| Compound | Symmetry | Case | Functional | Result |
|---|---|---|---|---|
| rock-salt TiC | No. 225 | - | LDA | density of states within about 0.4 eV of the Fermi level 0.159 states/eV per atom |
| tetragonal La3Zn2Al | No. 123 | - | PBEsol | density of states within about 0.4 eV of the Fermi level 0.874 states/eV per atom; highest zone-centre vibration of the computed cell 223.9 cm⁻¹ |
| cubic In4BiN3 | No. 215 | - | HSE06 | density of states within about 0.4 eV of the Fermi level 0.315 states/eV per atom |
| monoclinic CuAgHgSnSe2Te2 | No. 5 | - | LDA | density of states within about 0.4 eV of the Fermi level 0.192 states/eV per atom |
| tetragonal Sc4Mo4Sn3Ge | No. 107 | - | r²SCAN | density of states within about 0.4 eV of the Fermi level 0.715 states/eV per atom |
| trigonal InGa5P3Bi3 | No. 156 | - | WC | density of states within about 0.4 eV of the Fermi level 0.183 states/eV per atom |
| orthorhombic ZrAuAl | No. 63 | - | r²SCAN | density of states within about 0.4 eV of the Fermi level 0.649 states/eV per atom; highest zone-centre vibration of the computed cell 341.2 cm⁻¹ |
| trigonal HfV2Rh9 | No. 164 | (0001)-plane biaxial strain: +1.6%, cell clamped out of plane | r²SCAN-L | density of states within about 0.4 eV of the Fermi level 0.789 states/eV per atom |
| monoclinic Mg2Au2Ga | No. 12 | - | HSE06 | density of states within about 0.4 eV of the Fermi level 0.243 states/eV per atom; highest zone-centre vibration of the computed cell 274.9 cm⁻¹ |
| monoclinic K2GaBC2 | No. 12 | - | PBEsol | density of states within about 0.4 eV of the Fermi level 0.180 states/eV per atom; highest zone-centre vibration of the computed cell 958.0 cm⁻¹; energy of mixing from KBC and KGaC in the P63/mmc structure 104.6 meV/atom |
| monoclinic CuSn | No. 10 | - | rev-vdW-DF2 | density of states within about 0.4 eV of the Fermi level 0.402 states/eV per atom |
| monoclinic AlBiS2 | No. 15 | - | optB88-vdW | density of states within about 0.4 eV of the Fermi level 0.107 states/eV per atom; shear modulus (Hill average) 24.94 GPa; Young's modulus (Hill average) 66.77 GPa; Poisson's ratio (Hill average) 0.339; longitudinal speed of sound in a polycrystal 4.316 km/s; transverse speed of sound in a polycrystal 2.132 km/s |